Computed values

Crystal	System	Method	Remark	Log10 of the net rate per site in s⁻¹, ignoring competing reactions (150 °C)	Log10 of the net rate per site in s⁻¹, ignoring competing reactions (250 °C)	Log10 of the net rate per site in s⁻¹, ignoring competing reactions (350 °C)
amorphous SiO2 with 4.1 OH per nm²	reaction [C4H12NSi]* + Mo(cht)(CO)3 → [C4H12NSi]Mo(cht)(CO)2* + CO (Mo(cht)(CO)3 = tricarbonyl(cycloheptatriene)molybdenum) at a full inhibitor layer of bis(dimethylamino)dimethylsilane (bound by SiMe2(NMe2)2 + H* → SiC4H12N* + C2H7N; 2.1 per nm²), 1.45 nm² cell, gas at 10 Pa	transition-state theory on r²SCAN+rVV10	not checked against measurements; from a constrained structure, not a true saddle; one patch of a glass that a learned potential made; the reference layer relaxed to a lower form; the slab has a lower form; with estimated vibrations	-10.3	-8.6	-7.4